Calculated properties

a cubic perovskite SrMnO3(210) slab was studied in r²SCAN, where its surface energy equals 1.46 J/m².
The (211) surface of Tl2MgO4 (P4122) was studied in r²SCAN, where its surface energy equals 1.09 J/m².
a LiZn10GaGe8Se16S12(110) slab (C2) was studied in r2SCAN+rVV10, where its surface energy equals 0.61 J/m².
a Ta36TlSi17C18(10-11) slab (P-6m2) was studied in r²SCAN, where its surface energy equals 2.27 J/m².
Within r²SCAN, a Lu2WO6(013) slab (P2/c) (remark: may be polar) is found to have a surface energy of 1.25 J/m².
an Au3TaSe4(110) slab (P-43m) was studied in r2SCAN+rVV10, where its surface energy equals 0.55 J/m².
Within r2SCAN+rVV10, a VO2F(010) slab (P212121) is found to have a surface energy of 0.33 J/m².
Within r²SCAN, the (411) surface of Ac2Hf2O7 (Fd-3m) is found to have a surface energy of 1.83 J/m².
Within r2SCAN+rVV10, a W2As3S4(10-13) slab (P312) (remark: may be polar) is found to have a surface energy of 0.75 J/m².
Within r²SCAN, a ScCoSi(201) slab (Pnma) is found to have a surface energy of 1.92 J/m².
Within r2SCAN+rVV10, a Li3IrPd4Cd4In4(114) slab (P4/mmm) is found to have a surface energy of 1.18 J/m².
The (113) surface of ScPd5Sn (P4/mmm) was studied in r²SCAN, where its surface energy equals 1.53 J/m².
a TiBe3(01-15) slab (R-3m) was studied in r2SCAN+rVV10, where its surface energy equals 2.90 J/m².
a Cu2Be3O5(102) slab (I-4m2) was studied in r2SCAN+U (remark: may be polar), where its surface energy equals 1.57 J/m².
an Al2(TeO3)3(10-11) slab (P63/m) was studied in r2SCAN+rVV10, where its surface energy equals 0.49 J/m².
a BiCu2O3(001) slab (P21/m) was studied in r2SCAN+U+rVV10, where its surface energy equals 0.30 J/m².
a Co2PtGe4As2(100) slab (P21/c) was studied in r²SCAN, where its surface energy equals 1.13 J/m².
an ordered Hf0.125Ti0.875N(100) slab (Fm-3m) was studied in r²SCAN, where its surface energy equals 1.49 J/m².
Within r²SCAN, a Cr2GeO5(001) slab (C2/c) is found to have a surface energy of 1.81 J/m².
Within r²SCAN, the (001) surface plane of ZnH(OH) (Pnma) is found to have a surface energy of 0.23 J/m².
Within r²SCAN, a Nb6O(013) slab (Fddd) is found to have a surface energy of 2.22 J/m².
Within r2SCAN+rVV10, an Al4BiSb3(311) slab (P-43m) is found to have a surface energy of 0.81 J/m².
Within r²SCAN, the (201) surface of ZrMo2O8 (P4/nnc) (remark: perhaps lowered by a distortion) is found to have a surface energy of 0.42 J/m².
Within r²SCAN, a Zr2ON2(20-1) slab (C2/m) is found to have a surface energy of 1.22 J/m².